{"formula": "NbCoGa2", "sg": "P4/mmm", "xc": "r2SCAN + spin-orbit coupling", "local orbital moment on Co for spin quantisation along the c axis [μ_B]": 0.027, "orbital contribution to the Co magnetic moment with spins oriented along the a axis [μ_B]": 0.027}
{"formula": "Ba2CaPd3Bi4", "sg": "#115", "xc": "r2SCAN+rVV10", "electron occupation of the 5p subshell per barium atom": 6.0, "occupied Ba 5p band centre relative to EF [eV]": -13.74, "electron occupation of the 4d subshell per palladium atom": 9.4, "occupied Pd 4d band centre relative to EF [eV]": -2.71, "electron occupation of the 6s subshell per bismuth atom": 1.8, "occupied Bi 6s band centre relative to EF [eV]": -10.84}
{"formula": "ZrIr2Cu", "sg": "#123", "xc": "DFT-r2SCAN", "DOS at EF with SOC [per eV per atom]": 0.85, "cohesive energy with SOC [eV per atom]": 6.15}
{"formula": "RbBaF6", "sg": "#200", "xc": "DFT-r2SCAN", "shortest F–F distance [Å]": 1.96, "dNN(Ba–F) [Å]": 2.75, "dNN(Rb–F) [Å]": 3.02}
{"formula": "CdThTeO6", "sg": "P-31c", "xc": "DFT-r2SCAN", "energy separation between the two highest valence bands [eV]": 0.00}
{"formula": "Y2RhAuAl4", "sg": "#38", "xc": "DFT-r2SCAN", "cell volume per atom [Å³/atom]": 19.2}
{"formula": "K2Ag2GeSe4", "sg": "#70", "xc": "r2SCAN + spin-orbit coupling", "VB spin splitting [meV]": 0.00, "VB spin-splitting coefficient α [eV Å]": 0.00, "spin splitting ΔCB [meV]": 0.00, "linear spin-splitting coefficient of the conduction band [eV Å]": 0.00}
{"formula": "ScHf2Co", "sg": "Pnma", "xc": "DFT-r2SCAN", "computed band gap with SOC [eV]": 0.00}